Simulation summary

Formula & Space group & Method & Result \\
\hline
Ba$_6$Mg$_{15}$In$_8$ & Fm-3m, no. 225 & r2SCAN & minimum Mg–In interatomic distance 3.09 Å; closest Mg–Mg contact distance 3.13 Å; minimum Ba–In interatomic distance 3.51 Å \\
6-manganese tetraphosphide & - & r²SCAN shifted to the HSE06 gap & zero-frequency electronic refractive index 3.69; high-frequency dielectric constant 13.6; real part of the complex refractive index at 589 nm 4.30; birefringence in the long-wavelength limit 0.107; double refraction for 589 nm light 0.366; photon energy at which the direct absorption coefficient reaches 1 μm⁻¹ 1.92 eV \\
BaCeS3 & Pnma & r²SCAN+rVV10 shifted to the HSE06 gap & zero-frequency electronic refractive index 2.56; high-frequency dielectric constant 6.55; real part of the complex refractive index at 589 nm 3.10; birefringence in the long-wavelength limit 0.019; double refraction for 589 nm light 0.055; photon energy at which the direct absorption coefficient reaches 1 μm⁻¹ 2.25 eV \\
MgMn$_4$O$_8$ & C2/m, no. 12 & r²SCAN+U shifted to the HSE06 gap & refractive index (589 nm, nearly ⊥ bc plane) 2.26; n(589 nm) at 10° from c 2.49; refractive index n along [010] at λ = 589 nm 2.64 \\
Sr$_2$Pt$_4$AuGe$_3$ & P-4m2, no. 115 & r2SCAN & spectral extent of optical hyperbolicity 0.00 eV; average interband ε₂ between 800 and 2500 nm 33 \\
Lu$_2$FeS$_4$ & Fd-3m, no. 227 & r2SCAN & bulk modulus 74 GPa \\
NiSn3F9 & Cc & r²SCAN+U & net magnetic moment μ 0.00 μB/atom \\
La$_6$Ag$_3$Ga & P2$_1$/m, no. 11 & r2SCAN & V$_{zz}$ at the Ga nucleus -2.47 ×10²¹ V/m²; Ga quadrupolar asymmetry parameter η$_Q$ 0.68; magnitude of e²qQ/h at the Ga site 10.2 MHz; highest pure quadrupole resonance frequency of gallium 5.48 MHz \\
C$_{14}$H$_8$Cl$_2$N$_2$O$_4$ & P-1, no. 2 & r²SCAN + spin-orbit coupling & electronic band gap at the r2SCAN+SOC level 1.40 eV \\
Zr2VB6 & P6/mmm & r2SCAN & partial DOS of Zr 4d states at E$_F$ per eV and Zr atom 0.32; partial DOS of V 3d states at E$_F$ per eV and V atom 0.91; partial DOS of B 2p states at E$_F$ per eV and B atom 0.062 \\
Y$_4$N$_2$SeS$_2$ & C2/m, no. 12 & r2SCAN & bulk-to-shear modulus ratio 1.78; longitudinal sound velocity v$_L$ 5.63 km s⁻¹; transverse acoustic velocity 3.19 km s⁻¹; mean acoustic wave velocity 3.54 km s⁻¹; T$_D$ 377 K; minimum lattice contribution to the thermal conductivity 0.85 W/(m K) \\
Mg$_2$PtCu & Fm-3m, no. 225 & r2SCAN & calculated band gap in the presence of spin-orbit coupling 0.00 eV \\
Cu6Au & R-3m & r2SCAN & closest Cu–Cu contact distance 2.40 Å; minimum Cu–Au interatomic distance 2.56 Å \\
C$_{18}$H$_{20}$Li$_2$O$_{12}$ & P-1, no. 2 & r²SCAN+rVV10 & energy above hull (E$_{hull}$) 157 meV atom⁻¹; E$_{coh}$ per atom 4.93 eV/atom; calculated density 1.60 g/cc \\
KYbAsS4 & P21/m & r²SCAN+rVV10 & mean net atomic charge of K from Bader analysis 0.85 e; mean net atomic charge of Yb from Bader analysis 1.65 e; mean net atomic charge of As from Bader analysis 1.12 e; mean net atomic charge of S from Bader analysis -0.90 e \\
CrCoPt2 & I4/mmm & r2SCAN & calculated energy gap 0.00 eV \\